Calculated properties

| Crystal | Case | Method | Remark | Core-level Ti 2p3/2 binding-energy shift (relative to the substrate's own line) [eV] |
|---|---|---|---|---|
| clean TiN(100) slab | surface Ti atom (bonded to 5 N, and to N of the adsorbate; 0.1 Å below the adsorbate-free surface's top heavy atom; one of 2 alike) beside reacted NF3 (split into N (on N and Ti) and 3 × F (on Ti)), θ = 0.86 nm⁻² | RPBE ΔSCF on r2SCAN+rVV10 geometries | its lab check passed, but had no case like this; other products may be lower | 0.11 |